First-principles data

[DFT-LDA] Na2CaSnO4 (No. 12), -0.8% biaxial strain in the (010) plane: calculated direct band gap = 2.089 eV
[DFT-LDA] Na3ScI6 (No. 225), at 6 GPa: calculated direct band gap = 1.894 eV
[PBEsol0] Al5InN6 (P2/m): calculated direct band gap = 5.423 eV
[DFT-LDA] SrCaHfSnO6 (No. 216): calculated direct band gap = 3.801 eV